r2SCAN meta-GGA predicts that trigonal CdHg₅Te₆ (cadmium mercury telluride) (P3m1, no. 156) has a lattice constant a of 4.649 Å and a lattice constant c of 22.76 Å.

HSE06 hybrid DFT gives Sb substituting for Se (site 1 of 4) in Cd3Zn5S4Se4 (P3m1) (1 in 12) a theoretical widest gap near the Fermi level of 1.079 eV and a theoretical gap between filled and empty levels of 0.000 eV.